First-principles data

a Pca2_1 Hf₀.₅Zr₀.₅O₂(001) ferroelectric capacitor with RuAl(110) top and bottom electrodes in short circuit (8 cation planes thick, ordered alloy, CsCl-type RuAl strained to fit the film, abrupt single-domain model, polarization counted from cubic fluorite, with 1/2 O removed for each outermost cation at its top interface, polarized toward the top interface, at the interface that the polarization points toward) was studied in r2SCAN+rVV10 (remark: not checked against measurements; the film reconstructed here), where its number of contacts from film O to electrode Al, normalized by interface area equals 1.3 per nm², its shortest O(film)–Al(electrode) distance equals 1.90 angstrom, its mean contact distance between the film's oxygen and the electrode's aluminum atoms equals 1.90 angstrom, its number of contacts from film O to electrode Ru, normalized by interface area equals 2.5 per nm², its shortest O(film)–Ru(electrode) distance equals 2.38 angstrom and its mean contact distance between the film's oxygen and the electrode's ruthenium atoms equals 2.45 angstrom.